Relaxed structures from a DFT study of SiH3 adsorbed on Si-terminated Mo3Si(110) precovered with 7.4 Br per nm²

They can include metastable forms and reference structures, such as a clean host or a free molecule. Learned potentials proposed many of the starting structures, and made any amorphous part.

A slab (Br10H3Mo48Si25), relaxed in rev-vdW-DF2 with the first 32 atoms held:
86
Lattice="11.9807 0 0 -3.9936 11.2955 0 0 0 22.5" pbc="T T F"
Si 5.99 0 6
Si 9.984 1.412 6
Si 1.997 2.824 6
Si 5.99 4.236 6
Si -1.997 5.648 6
Si 1.997 7.06 6
Si 5.99 8.472 6
Si -1.997 9.884 6
Mo 0.499 0.706 6.865
Mo 3.494 0.706 6.865
Mo -0.499 3.53 6.865
Mo 8.486 3.53 6.865
Mo 4.493 6.354 6.865
Mo 7.488 6.354 6.865
Mo 0.499 9.178 6.865
Mo 3.494 9.178 6.865
Mo 7.987 0.706 7.729
Mo 5.99 2.118 7.729
Mo 3.994 3.53 7.729
Mo 1.997 4.942 7.729
Mo 0 6.354 7.729
Mo -1.997 7.766 7.729
Mo 7.987 9.178 7.729
Mo 5.99 10.589 7.729
Mo 1.498 2.118 8.594
Mo 10.483 2.118 8.594
Mo 6.489 4.942 8.594
Mo 9.485 4.942 8.594
Mo 2.496 7.766 8.594
Mo 5.491 7.766 8.594
Mo -1.498 10.589 8.594
Mo 1.498 10.589 8.594
Si 4.001 1.415 9.429
Si 7.974 2.827 9.422
Si 0.005 4.246 9.448
Si 4.01 5.642 9.441
Si 8.003 7.055 9.425
Si -0.005 8.472 9.413
Si 3.974 9.892 9.43
Si 7.981 11.289 9.46
Mo 9.422 0.631 10.317
Mo 2.538 3.604 10.306
Mo 1.464 6.29 10.317
Mo -1.416 6.408 10.32
Mo -2.56 9.117 10.315
Mo 6.535 9.239 10.336
Mo 6.549 0.828 10.373
Mo 5.432 3.414 10.368
Mo 0.014 2.135 11.117
Mo 9.979 3.514 11.133
Mo 7.982 4.935 11.109
Mo 5.997 6.385 11.098
Mo 3.995 7.757 11.146
Mo 1.987 9.14 11.094
Mo 0 10.603 11.099
Mo 2.004 0.73 11.164
Mo 8.354 7.628 12.042
Mo -0.352 7.928 12.034
Mo 4.415 10.397 12.022
Mo 3.542 5.067 12.052
Mo 7.591 10.674 12.121
Mo 4.304 1.861 12.216
Mo 7.681 2.39 12.229
Mo 0.416 4.877 12.255
Si 10.002 1.386 12.669
Si 1.984 2.91 12.736
Si 5.995 4.282 12.657
Si -1.946 5.662 12.68
Si -2.06 9.859 12.702
Si 1.993 11.239 12.653
Si 1.962 7.015 12.856
Si 6.024 8.493 12.856
H 1.008 5.334 13.822
Br 4.767 4.93 14.526
Br 8.772 6.446 14.531
Br -0.773 9.021 14.525
Br 3.293 10.55 14.481
Br 10.974 0.427 14.607
Br 4.382 1.435 14.718
Br 7.8 2.662 14.749
Si -0.185 4.307 14.684
H 10.642 3.364 14.798
Br 5.88 8.268 15.148
Br 2.21 7.293 15.155
Br 1.569 2.979 15.486
H -0.328 5.344 15.744

A slab (Br10H3Mo48Si25), relaxed in rev-vdW-DF2 with the first 32 atoms held:
86
Lattice="11.9807 0 0 -3.9936 11.2955 0 0 0 22.5" pbc="T T F"
Si 5.99 0 6
Si 9.984 1.412 6
Si 1.997 2.824 6
Si 5.99 4.236 6
Si -1.997 5.648 6
Si 1.997 7.06 6
Si 5.99 8.472 6
Si -1.997 9.884 6
Mo 0.499 0.706 6.865
Mo 3.494 0.706 6.865
Mo -0.499 3.53 6.865
Mo 8.486 3.53 6.865
Mo 4.493 6.354 6.865
Mo 7.488 6.354 6.865
Mo 0.499 9.178 6.865
Mo 3.494 9.178 6.865
Mo 7.987 0.706 7.729
Mo 5.99 2.118 7.729
Mo 3.994 3.53 7.729
Mo 1.997 4.942 7.729
Mo 0 6.354 7.729
Mo -1.997 7.766 7.729
Mo 7.987 9.178 7.729
Mo 5.99 10.589 7.729
Mo 1.498 2.118 8.594
Mo 10.483 2.118 8.594
Mo 6.489 4.942 8.594
Mo 9.485 4.942 8.594
Mo 2.496 7.766 8.594
Mo 5.491 7.766 8.594
Mo -1.498 10.589 8.594
Mo 1.498 10.589 8.594
Si 7.992 2.816 9.415
Si 0.015 4.251 9.421
Si 3.978 5.664 9.424
Si 0.016 8.458 9.408
Si 4.009 9.892 9.418
Si 7.959 11.278 9.433
Si 3.991 1.426 9.459
Si 7.989 7.069 9.455
Mo 6.519 0.794 10.303
Mo 5.445 3.475 10.337
Mo 2.548 3.614 10.332
Mo -1.435 6.437 10.323
Mo -2.533 9.123 10.335
Mo 9.437 0.63 10.36
Mo 1.437 6.249 10.407
Mo 6.545 9.232 10.404
Mo 1.985 0.667 11.109
Mo 0.007 2.124 11.114
Mo 9.988 3.547 11.087
Mo 7.96 4.935 11.097
Mo 5.987 6.336 11.144
Mo 4.007 7.781 11.115
Mo 1.999 9.19 11.078
Mo -0.016 10.581 11.135
Mo 7.561 2.296 12.018
Mo -0.384 7.979 12.028
Mo 4.35 10.408 12.045
Mo 4.442 2.004 12.108
Mo 3.662 5.118 12.06
Mo 8.434 7.695 12.072
Mo 7.643 10.785 12.128
Mo 0.309 4.658 12.204
Si 9.96 5.624 12.64
Si 5.965 0.078 12.682
Si 10.014 1.451 12.707
Si 2 2.786 12.656
Si 2.052 7.108 12.717
Si 6.006 8.476 12.811
Si 5.994 4.2 12.853
Si -2.005 9.868 12.868
Br 8.718 2.407 14.456
Br 3.353 5.906 14.539
Br 0.575 7.911 14.479
Br 3.2 10.525 14.543
Br 11.349 0.229 14.614
Br 3.205 2.242 14.578
Br 9.08 6.548 14.582
Br 0.137 4.403 14.73
Br -1.654 10.165 15.145
Br 6.197 4.307 15.167
Si 6.185 8.373 15.193
H 5.913 6.974 15.609
H 7.56 8.765 15.607
H 5.2 9.29 15.835

A slab (Br10H3Mo48Si25), relaxed in rev-vdW-DF2 with the first 32 atoms held:
86
Lattice="11.9807 0 0 -3.9936 11.2955 0 0 0 22.5" pbc="T T F"
Si 5.99 0 6
Si 9.984 1.412 6
Si 1.997 2.824 6
Si 5.99 4.236 6
Si -1.997 5.648 6
Si 1.997 7.06 6
Si 5.99 8.472 6
Si -1.997 9.884 6
Mo 0.499 0.706 6.865
Mo 3.494 0.706 6.865
Mo -0.499 3.53 6.865
Mo 8.486 3.53 6.865
Mo 4.493 6.354 6.865
Mo 7.488 6.354 6.865
Mo 0.499 9.178 6.865
Mo 3.494 9.178 6.865
Mo 7.987 0.706 7.729
Mo 5.99 2.118 7.729
Mo 3.994 3.53 7.729
Mo 1.997 4.942 7.729
Mo 0 6.354 7.729
Mo -1.997 7.766 7.729
Mo 7.987 9.178 7.729
Mo 5.99 10.589 7.729
Mo 1.498 2.118 8.594
Mo 10.483 2.118 8.594
Mo 6.489 4.942 8.594
Mo 9.485 4.942 8.594
Mo 2.496 7.766 8.594
Mo 5.491 7.766 8.594
Mo -1.498 10.589 8.594
Mo 1.498 10.589 8.594
Si 4.012 1.405 9.415
Si 7.974 2.817 9.422
Si 0.007 4.249 9.43
Si 8.005 7.074 9.429
Si -0.009 8.47 9.412
Si 3.97 9.892 9.425
Si 3.998 5.634 9.454
Si 7.983 11.284 9.456
Mo 9.426 0.628 10.321
Mo 2.541 3.583 10.331
Mo 1.464 6.286 10.318
Mo -1.456 6.413 10.33
Mo 6.527 9.229 10.337
Mo 6.556 0.816 10.394
Mo 5.443 3.434 10.351
Mo -2.55 9.122 10.368
Mo 2.009 0.739 11.143
Mo 0.027 2.129 11.099
Mo 9.988 3.523 11.098
Mo 7.986 4.943 11.112
Mo 5.994 6.391 11.1
Mo 3.989 7.759 11.146
Mo 1.982 9.139 11.112
Mo 0.003 10.593 11.103
Mo 0.446 4.805 12.045
Mo 4.394 10.394 12.017
Mo 4.333 1.9 12.108
Mo 3.527 5.049 12.065
Mo 8.334 7.586 12.103
Mo -0.384 7.88 12.065
Mo 7.554 10.674 12.085
Mo 7.702 2.409 12.206
Si 10.022 1.428 12.656
Si 5.997 4.282 12.655
Si 9.976 5.648 12.723
Si -2.065 9.917 12.742
Si 1.973 11.247 12.688
Si 1.976 6.987 12.846
Si 1.976 2.86 12.861
Si 5.986 8.489 12.86
H -0.322 7.678 13.917
Br -0.7 4.724 14.501
Br 4.795 4.91 14.537
Si -0.836 9.086 14.518
Br 3.358 10.523 14.474
Br 10.916 0.44 14.58
Br 4.632 1.391 14.594
Br 8.496 6.755 14.582
Br 7.905 2.707 14.725
H 0.388 9.838 14.884
Br 1.685 2.605 15.144
Br 2.158 7.183 15.15
Br 5.709 8.319 15.151
H -1.558 8.572 15.711

A slab (Br10H3Mo48Si25), relaxed in rev-vdW-DF2 with the first 32 atoms held:
86
Lattice="11.9807 0 0 -3.9936 11.2955 0 0 0 22.5" pbc="T T F"
Si 5.99 0 6
Si 9.984 1.412 6
Si 1.997 2.824 6
Si 5.99 4.236 6
Si -1.997 5.648 6
Si 1.997 7.06 6
Si 5.99 8.472 6
Si -1.997 9.884 6
Mo 0.499 0.706 6.865
Mo 3.494 0.706 6.865
Mo -0.499 3.53 6.865
Mo 8.486 3.53 6.865
Mo 4.493 6.354 6.865
Mo 7.488 6.354 6.865
Mo 0.499 9.178 6.865
Mo 3.494 9.178 6.865
Mo 7.987 0.706 7.729
Mo 5.99 2.118 7.729
Mo 3.994 3.53 7.729
Mo 1.997 4.942 7.729
Mo 0 6.354 7.729
Mo -1.997 7.766 7.729
Mo 7.987 9.178 7.729
Mo 5.99 10.589 7.729
Mo 1.498 2.118 8.594
Mo 10.483 2.118 8.594
Mo 6.489 4.942 8.594
Mo 9.485 4.942 8.594
Mo 2.496 7.766 8.594
Mo 5.491 7.766 8.594
Mo -1.498 10.589 8.594
Mo 1.498 10.589 8.594
Si 3.986 1.417 9.414
Si 0.018 4.239 9.438
Si 3.986 5.626 9.416
Si 7.973 7.07 9.412
Si -0.011 8.467 9.447
Si 4.009 9.874 9.436
Si 7.97 11.28 9.418
Si 7.982 2.814 9.461
Mo 9.423 0.646 10.349
Mo 6.532 0.755 10.338
Mo 5.462 3.434 10.312
Mo 1.446 6.301 10.332
Mo -1.456 6.405 10.327
Mo -2.562 9.098 10.326
Mo 2.538 3.597 10.374
Mo 6.546 9.273 10.407
Mo 1.988 0.685 11.097
Mo -0.015 2.104 11.104
Mo 9.986 3.557 11.124
Mo 5.986 6.344 11.077
Mo 3.965 7.741 11.114
Mo 1.995 9.175 11.15
Mo 0.026 10.594 11.093
Mo 8.006 4.95 11.151
Mo 4.409 1.916 12.028
Mo 3.613 5.151 12.037
Mo 8.372 7.548 12.035
Mo 0.381 4.826 12.065
Mo -0.406 7.844 12.057
Mo 4.326 10.441 12.062
Mo 7.504 2.228 12.171
Mo 7.697 10.834 12.181
Si 9.99 1.411 12.698
Si 1.945 2.773 12.735
Si 5.987 4.188 12.68
Si 5.946 8.402 12.722
Si -1.958 9.886 12.655
Si 5.989 0.015 12.866
Si -1.952 5.672 12.854
Si 1.943 7.021 12.851
H 7.448 2.42 14.09
Br 3.368 1.799 14.47
Br 0.662 3.863 14.535
Br 4.729 5.031 14.535
Br 7.478 7.566 14.495
Br 4.677 9.482 14.491
Si 8.837 1.841 14.646
Br -1.032 8.928 14.554
Br 7.87 11.088 14.722
Br 2.052 7.214 15.141
Br 1.761 10.977 15.15
Br 9.868 5.513 15.171
H 9.361 2.993 15.418
H 8.432 0.713 15.511

A slab (Br10H3Mo48Si25), relaxed in rev-vdW-DF2 with the first 32 atoms held:
86
Lattice="11.9807 0 0 -3.9936 11.2955 0 0 0 22.5" pbc="T T F"
Si 5.99 0 6
Si 9.984 1.412 6
Si 1.997 2.824 6
Si 5.99 4.236 6
Si -1.997 5.648 6
Si 1.997 7.06 6
Si 5.99 8.472 6
Si -1.997 9.884 6
Mo 0.499 0.706 6.865
Mo 3.494 0.706 6.865
Mo -0.499 3.53 6.865
Mo 8.486 3.53 6.865
Mo 4.493 6.354 6.865
Mo 7.488 6.354 6.865
Mo 0.499 9.178 6.865
Mo 3.494 9.178 6.865
Mo 7.987 0.706 7.729
Mo 5.99 2.118 7.729
Mo 3.994 3.53 7.729
Mo 1.997 4.942 7.729
Mo 0 6.354 7.729
Mo -1.997 7.766 7.729
Mo 7.987 9.178 7.729
Mo 5.99 10.589 7.729
Mo 1.498 2.118 8.594
Mo 10.483 2.118 8.594
Mo 6.489 4.942 8.594
Mo 9.485 4.942 8.594
Mo 2.496 7.766 8.594
Mo 5.491 7.766 8.594
Mo -1.498 10.589 8.594
Mo 1.498 10.589 8.594
Si 3.994 1.408 9.409
Si 7.976 2.82 9.446
Si 0.011 4.24 9.446
Si 3.993 5.652 9.41
Si 7.99 7.086 9.414
Si -0.002 8.467 9.449
Si 3.996 9.888 9.449
Si 7.985 11.269 9.414
Mo 9.425 0.655 10.336
Mo 6.527 0.766 10.341
Mo 5.423 3.459 10.304
Mo 2.565 3.601 10.304
Mo 1.46 6.293 10.341
Mo -1.438 6.405 10.337
Mo -2.532 9.099 10.379
Mo 6.526 9.256 10.378
Mo 2.013 0.705 11.096
Mo -0.037 2.101 11.094
Mo 9.984 3.53 11.143
Mo 8.024 4.959 11.094
Mo 5.975 6.355 11.097
Mo 3.97 7.755 11.135
Mo 0.023 10.6 11.135
Mo 1.997 9.177 11.175
Mo 8.361 7.53 12.039
Mo 7.611 10.824 12.037
Mo 7.577 2.237 12.067
Mo 0.411 4.823 12.068
Mo -0.375 7.87 12.086
Mo 4.369 10.485 12.086
Mo 4.367 2.013 12.154
Mo 3.621 5.046 12.154
Si 1.933 2.793 12.639
Si 6.054 4.266 12.639
Si 5.943 8.444 12.745
Si -1.949 9.913 12.745
Si 9.938 1.415 12.841
Si -1.95 5.644 12.84
Si 5.994 0.028 12.857
Si 1.994 7.031 12.857
H 4.682 1.947 13.903
H 3.305 5.112 13.903
Si 3.993 3.529 14.072
Br 7.433 7.487 14.517
Br -3.433 10.869 14.514
Br 7.091 3.368 14.623
Br 0.896 3.691 14.624
Br -0.795 8.665 14.561
Br 4.788 9.687 14.562
Br 10.005 1.684 15.127
Br 9.964 5.373 15.126
Br 2.27 7.229 15.149
Br 1.722 11.124 15.148
H 3.993 3.528 15.552

A slab (Br10Mo48Si24), relaxed in rev-vdW-DF2 with the first 32 atoms held:
82
Lattice="11.9807 0 0 -3.9936 11.2955 0 0 0 22.5" pbc="T T F"
Si 5.99 0 6
Si 9.984 1.412 6
Si 1.997 2.824 6
Si 5.99 4.236 6
Si -1.997 5.648 6
Si 1.997 7.06 6
Si 5.99 8.472 6
Si -1.997 9.884 6
Mo 0.499 0.706 6.865
Mo 3.494 0.706 6.865
Mo -0.499 3.53 6.865
Mo 8.486 3.53 6.865
Mo 4.493 6.354 6.865
Mo 7.488 6.354 6.865
Mo 0.499 9.178 6.865
Mo 3.494 9.178 6.865
Mo 7.987 0.706 7.729
Mo 5.99 2.118 7.729
Mo 3.994 3.53 7.729
Mo 1.997 4.942 7.729
Mo 0 6.354 7.729
Mo -1.997 7.766 7.729
Mo 7.987 9.178 7.729
Mo 5.99 10.589 7.729
Mo 1.498 2.118 8.594
Mo 10.483 2.118 8.594
Mo 6.489 4.942 8.594
Mo 9.485 4.942 8.594
Mo 2.496 7.766 8.594
Mo 5.491 7.766 8.594
Mo -1.498 10.589 8.594
Mo 1.498 10.589 8.594
Si 4.011 1.401 9.42
Si 7.971 2.814 9.428
Si -0.011 4.249 9.422
Si 7.998 7.055 9.431
Si -0.009 8.464 9.41
Si 3.985 9.891 9.412
Si 3.997 5.636 9.466
Si 7.977 11.28 9.454
Mo 9.424 0.617 10.328
Mo 5.438 3.453 10.34
Mo 2.536 3.593 10.337
Mo 1.463 6.268 10.307
Mo -2.562 9.087 10.324
Mo 6.557 0.809 10.405
Mo -1.454 6.454 10.355
Mo 6.546 9.225 10.351
Mo 1.987 0.719 11.124
Mo 0.019 2.123 11.094
Mo 9.976 3.508 11.088
Mo 7.986 4.95 11.146
Mo 6.011 6.398 11.129
Mo 4.006 7.767 11.139
Mo 1.997 9.167 11.083
Mo -0.017 10.569 11.094
Mo 4.301 1.937 12.041
Mo 0.43 4.775 12.034
Mo 4.374 10.369 12.035
Mo 3.526 5.048 12.124
Mo -0.355 8.002 12.072
Mo 7.584 10.663 12.108
Mo 7.674 2.388 12.21
Mo 8.397 7.6 12.213
Si 10.01 1.422 12.652
Si 5.981 4.274 12.666
Si 9.973 5.616 12.666
Si 2.001 6.988 12.704
Si -2.05 9.848 12.676
Si 1.945 11.254 12.722
Si 1.973 2.852 12.852
Si 5.987 8.461 12.868
Br 4.55 1.004 14.505
Br -0.843 4.736 14.487
Br 3.431 10.433 14.484
Br 10.893 0.414 14.58
Br 4.738 4.724 14.589
Br 0.719 7.9 14.565
Br 7.802 2.619 14.738
Br 8.82 7.459 14.747
Br 1.701 2.585 15.138
Br 5.564 8.095 15.109
